Formula, Symmetry, Case, Method, Remark, Result
reduced-density amorphous InGaZnO4 (ρ = 4.75 g cm⁻³), -, "In atom (neighbours O at 2.08, 2.11, 2.27 and 2.39 Å; nearest metal Ga at 3.07 Å; 2.01 Å from the defect) with the most spin in its sphere at an O vacancy (charge +1; the missing O was bonded to 3 In and 1 Ga; nearest metals In at 2.0 Å, In at 2.3 Å, In at 2.5 Å, Ga at 2.7 Å and Zn at 3.5 Å)", HSE06 on r²SCAN geometries, a learned potential made the glass; this form is never the stable one in HSE06, net s spin on the atom (in its PAW sphere) 0.139 electrons; net p spin on the atom (in its PAW sphere) 0.070 electrons; net d spin on the atom (in its PAW sphere) 0.007 electrons
α-cristobalite SiO2 (101) with silanol number αOH = 4.9 nm⁻² (single silanols), -, "Hf atom (in C16H41HfN4; bonded to 4 N, and to O of the surface) of reacted Hf(NEt2)4 (turned into C16H41HfN4 (with H from the slab, on O)), θ = 0.61 nm⁻²", r²SCAN ΔSCF on r²SCAN+rVV10 geometries, not checked against measurements; other products may be lower; less sure for a transition metal in a compound, core-level Hf 4f7/2 binding-energy shift (relative to Hf bonded to 4 N in gaseous Hf(NEt2)4) 0.44 eV; initial-state part of the Hf 4f7/2 shift (relative to Hf bonded to 4 N in gaseous Hf(NEt2)4) 0.95 eV; final-state (screening) part of the Hf 4f7/2 shift (relative to Hf bonded to 4 N in gaseous Hf(NEt2)4) -0.51 eV
"ZrO2(-111) (monoclinic, fluorinated surface, 18.0 F/nm²)", -, "ligand transfer F* + Hacac → acac* + HF, which hands acac to a top Zr atom (originally bonded to 5 F and 3 O), 1.33 nm² supercell", r²SCAN+rVV10, "the starting site has a lower form; the surface is metastable, as it has a lower form", Bader charge of the reacting Zr atom at the transition state 2.81 e; Bader charge of the reacting F atom at the transition state -0.73 e; Bader charge of the reacting H atom at the transition state 0.76 e
C, Fd-3m, "ordered alloy with N on 1 of 16 C sites, neutral C15N cell of symmetry R3m, in shear on (111) along [11-2], other stresses relaxed", HSE06 on r²SCAN geometries, "the cell distorts with no load, and only one orientation of that was followed; on a coarse k-mesh that may miss the band edges", "band gap (from the highest filled to the lowest empty level, so zero if the guest adds carriers, at r2SCAN's highest stress) 0.00 eV"
gas-phase dissociation SiMe2(SH) → SiMe(SH) + CH3, -, -, CCSD(T)//ωB97X-D3(BJ), not checked against measurements, bond dissociation energy at 0 K 2.18 eV
organosilicate glass (SiCOH) with one methyl group to three Si (modelled as Si30C10O55H30), -, "one NO molecule, at one cell's bottleneck, in a ring of 12 Si and 12 O atoms, centred 1.24 Å from the nearest atom of the undisturbed glass, closest contact O to H 2.21 Å", r²SCAN on r²SCAN+rVV10 geometries, "not checked against measurements; the glass is a bond-switching model; the search can miss sites where the gas takes an electron or reacts; the top is approximate, as no saddle converged", "barrier to permeation (highest point of the easiest path through the glass, relative to the free gas) 0.59 eV; barrier to diffusion (highest point of the easiest path through the glass, relative to the lowest site) 0.69 eV"
"amorphous MoO3 surface bearing 4.1 OH groups per square nanometer, a model of the native oxide on Mo metal", -, "reaction O-H* + hexyne → O-(hexyne·H)* (hexyne = 3-hexyne), 1.46 nm² surface unit cell, gas-phase pressure of 10 Pa", transition-state theory on rev-vdW-DF2//r²SCAN+rVV10, "this method missed its lab check on sticking probabilities; a structure isn't fully relaxed; one patch of a glass that a learned potential made; the product can fall back, so it assumes a further step that takes 1 s", "log10 of the net rate per site in s⁻¹, ignoring competing reactions (150 °C) -4.1; log10 of the net rate per site in s⁻¹, ignoring competing reactions (250 °C) -3.5; log10 of the net rate per site in s⁻¹, ignoring competing reactions (350 °C) -3.0; log10 of the net rate per site in s⁻¹, ignoring competing reactions (450 °C) -3.8"
hcp Ru(0001) roughened by 0.5 monolayer of its own atoms on random lattice sites, -, "arithmetic mean, n = 2 samples, simulation cell 101 Å² in area", r²SCAN + Boltzmann transport, this method missed its lab check, "diffuseness 1 - p of electron scattering (share of drift momentum lost, 0 if specular) 0.782; added resistivity times thickness per surface of a thick film 5.60 μΩ cm nm"
clean W(110), -, "reaction Hf(NMe2)4 → C8H23HfN4* + H* (by C-H scission; Hf(NMe2)4 = tetrakis(dimethylamido)hafnium) at a full inhibitor layer of methanesulfonic acid (bound by MeSO3H → CH3SO3* + ½ H2; 6.1 per nm²), 1.48 nm² surface unit cell, gas-phase pressure of 10 Pa", transition-state theory on optB88-vdW//r²SCAN+rVV10, "not checked against measurements; a product has no bond to the surface, and might desorb; an inhibitor lifts off the surface, over an unknown barrier; an unconfirmed saddle; includes a rearrangement of the surface; the inhibitors move aside, over an unknown barrier; with estimated vibrations", log10 of the reverse rate constant in s⁻¹ (250 °C) 3.7
free-standing rutile (P42/mnm) TiO2(110) slab with 4 cation layers, -, "2×1 in-plane cell, uptake of 4 H2O per face per 38 Å²", r²SCAN+rVV10, not checked against measurements, mean bond length of O bound to 2 cations (at the surface) 1.85 Å; mean Bader charge of O bound to 2 cations (at the surface) -1.09 e; mean bond length of O bound to 3 cations (at the surface) 1.96 Å; mean Bader charge of O bound to 3 cations (at the surface) -1.19 e; mean bond length of OH bound to 1 cation (at the surface) 1.96 Å; mean Bader charge of OH bound to 1 cation (at the surface) -0.62 e
trigonal divanadium nitride, P-31m, "Ru incorporated on the vanadium sublattice, rich limits from the elemental reference phases or the onset of spontaneous vacancy formation, neglecting secondary compound phases", RPBE on r²SCAN geometries, not checked against measurements, "solution energy (V-rich, Ru from bulk Ru) 1.95 eV; solution energy (N-rich, Ru from bulk Ru) 0.68 eV"
cubic columbium, Im-3m, "freestanding nanowire (growth direction [100], diameter 0.79 nm), 9 atoms per unit cell, T = 300 K, transport along the wire axis", RPBE on rescaled r²SCAN geometries, not checked against measurements; functionals differ widely on its moments; the k-mesh may miscount a channel, ballistic conductance (Fermi level shifted by -0.2 eV) 9.12 G₀; ballistic conductance (Fermi level shifted by -0.1 eV) 11.4 G₀; ballistic conductance (Fermi level shifted by +0.1 eV) 11.2 G₀; ballistic conductance (Fermi level shifted by +0.2 eV) 11.4 G₀
interstitial F in a stack of amorphous HfO2 between TiN(001) electrodes with 5.2 more O per nm², -, "2.3 Å inside the electrode from interface 1, 8.6×10¹³ per cm²", LAK, one site in one model; the defect moves or rebonds away from this site; only metastable here; includes a wider rearrangement of the stack; another form of the defect shifts it differently; only its sign was checked against measurements, shift of the electron barrier (positive if the effective work function rises) -0.20 eV
"hydrogenated silicon-rich silicon nitride (SRN, a-SiN:H, H atomic fraction 13%) represented by Si52N56H16", -, "reaction Si-Si + H2O → Si-OH + H-Si of one molecule with one Si-Si bond, minimum from a search over such bonds", r²SCAN on r²SCAN+rVV10 geometries, "barely checked against measurements; the glass is a bond-switching model; probably about 0.2 eV too low, to judge by coupled cluster on molecules", transition-state energy (relative to the free gas and the empty glass) 0.33 eV
gas-phase negative ion formation via e⁻ + CrO2 → CrO + O⁻, -, -, ωB97M-V//ωB97X-D3(BJ), "not checked against measurements; unsure, as CCSD(T) disagrees; the double hybrid and the other functionals disagree", thermochemical threshold energy at 0 K 3.58 eV
[Ba(H2PO4)(H2O)8]⁺ in aqueous solution, -, "tricapped trigonal prismatic, singlet, ligand bound by 1 phosphoryl O, protonated at phosphoryl O ×2; ligand, in any protonation state: phosphate", ωB97M-V/SMD//B3LYP-D4 with no outer waters, -, HOMO energy -10.726 eV; LUMO energy (may be a diffuse state) 0.268 eV; continuum solvation energy -374.5 kJ/mol; dipole moment (about the center of mass) 16.57 D
gas-phase ion-pair formation e⁻ + TeMe(NHMe) → TeMe⁻ + NHMe⁺ (rearranged) + e⁻, -, -, B2GP-PLYP-D3(BJ)//ωB97X-D3(BJ), not checked against measurements, thermochemical threshold energy at 0 K 6.28 eV
gas-phase reaction [SiF2]2 → 2 SiF2, -, -, ωB97M-V//PBE0-D3(BJ), not checked against measurements, dissociation enthalpy at 298 K -5.7 kJ/mol; Gibbs energy of reaction at 298 K and 1 bar -50 kJ/mol; Gibbs energy of reaction at 500 K and 1 bar -81 kJ/mol; Gibbs energy of reaction at 700 K and 1 bar -112 kJ/mol
SiH2Cl2 on Si(111) terminated by one Cl atom per surface Si atom, -, "molecular adsorbate, areal density 0.87 nm⁻²", rev-vdW-DF2//r²SCAN+rVV10, not checked against measurements, adsorption energy (negative if bound) -0.23 eV
monoclinic HfO2, P21/c, "As on O's site, on the O site with 3 Hf neighbours at a mean 2.08 Å, net spin 0 μB at charge +5 and 1 μB at charge +4, in a metastable form at charge +4", HISS, "it has rearranged away from the named sites; one charge is never the lowest (negative U); the host also self-traps holes; such barriers missed their lab check, and real ones can be far lower", classical capture barrier from the configuration-coordinate curves (hole capture at charge +4) 0.15 eV
Au3Cd, Pm-3m, -, RPBE + Boltzmann transport, the same calculation in r2SCAN missed its lab check, "electron mean free path at 295 K, as ρλ over the phonon-limited resistivity 12.6 nm; current-weighted electron mean free path at 295 K 13.0 nm"
the gas-phase dissociation GaMe2(NEtMe)⁺ → GaMe(NEtMe) + CH3⁺, -, -, ωB97M-V//ωB97X-D3(BJ), not checked against measurements, dissociation energy at 0 K 5.71 eV
CH3Cl on Cu(111), -, -, rev-vdW-DF2, -, shortest bond from adsorbate Cl to surface Cu 2.62 Å; C-H bond length within the adsorbate 1.09 Å; C-Cl bond length within the adsorbate 1.81 Å
bixbyite diindium trioxide, Ia-3, "Bi incorporated on the In sublattice, In site surrounded by 6 O atoms averaging 2.19 Å away, m_tot(q = +2) = 0 μB, m_tot(q = +1) = 1 μB, q = +2 not in its ground-state configuration", HISS, -, mass-weighted displacement ΔQ between the charge states (+2/+1) 1.70 amu^½ Å; largest displacement of an atom between the charge states (+2/+1) 0.14 Å
ligand dissociation AlH2(N(CH3)2)* → AlH2* + N(CH3)2* on the Al/Sc-terminated (111) facet of Al3Sc, -, -, rev-vdW-DF2, this method puts whole depositions too far uphill, reaction energy (each species adsorbed separately) 0.28 eV
gaseous SF3Cl, -, name: chlorotrifluorosulfur, CCSD(T)//ωB97X-D3(BJ), -, adiabatic electron affinity 2.22 eV
gas-phase reaction AlMe2(CH2SiMe3) → AlMe2 + CH2SiMe3, -, -, r²SCAN-D4//PBE0-D3(BJ), not checked against measurements, bond dissociation enthalpy at 298 K 327.9 kJ/mol
non-crystalline SiOₓ of composition x = 1.75 (Si40O70 cell), -, "reaction Si-O + NH3 → Si-NH2 + H-O of one molecule with one Si-O bond, at one Si–O–Si linkage of 139°, 1.63 Å breaking bond selected for a low-energy final state, target Si bonded to 4 O, leaving O to 2 Si", r²SCAN+rVV10, "barely checked against measurements; the glass is a bond-switching model; probably about 0.2 eV too low, to judge by coupled cluster on molecules", transition-state energy (relative to the free gas and the empty glass) 0.55 eV; activation barrier (from the molecule's lowest state beside the bond) 0.97 eV
amorphous WO3 with 4.1 OH/nm² (model of the native oxide on W), -, "reaction O-H* + Ru(dmbd)(CO)3 → O-Ru(CO)3(dmbd·H)* (Ru(dmbd)(CO)3 = tricarbonyl(2,3-dimethylbutadiene)ruthenium), 1.46 nm² surface unit cell, gas-phase pressure of 10 Pa", transition-state theory on rev-vdW-DF2//r²SCAN+rVV10, "this method missed its lab check on sticking probabilities; a lower path may exist; one patch of a glass that a learned potential made; the product can fall back, so it assumes a further step that takes 1 s", "log10 of the net rate per site in s⁻¹, ignoring competing reactions (150 °C) -8.3; log10 of the net rate per site in s⁻¹, ignoring competing reactions (250 °C) -9.6; log10 of the net rate per site in s⁻¹, ignoring competing reactions (350 °C) -10.5; log10 of the net rate per site in s⁻¹, ignoring competing reactions (450 °C) -11.1"
adsorbed BH2OC(CH3)(CHC(CH3)(O)) on Rh(111), -, -, optB88-vdW//rev-vdW-DF2, "the same calculation in rev-vdW-DF2 missed its lab check on binding energies; some starts fell apart, so it may be short-lived", harmonic free energy of adsorption at 10 Pa (200 °C) -0.31 eV; harmonic free energy of adsorption at 10 Pa (300 °C) 0.00 eV; harmonic free energy of adsorption at 10 Pa (400 °C) 0.30 eV
cubic tantalum(IV) carbide, Fm-3m, "Li solute, rich limits from the elemental reference phases or the onset of spontaneous vacancy formation, neglecting secondary compound phases", RPBE on r²SCAN geometries, not checked against measurements, "equilibrium activation energy of diffusion as an interstitial, from its most stable site (Ta-rich) 5.79 eV; equilibrium activation energy of diffusion as an interstitial, from its most stable site (C-rich) 6.20 eV"
reaction WBr5* + SiCl3* → WBr4* + SiBrCl3* on the Si-terminated tetragonal WSi2(112) surface, -, -, optB88-vdW//rev-vdW-DF2, the same calculation in rev-vdW-DF2 missed its lab check; further bonds break past the saddle, activation barrier from the separately adsorbed reactants 1.42 eV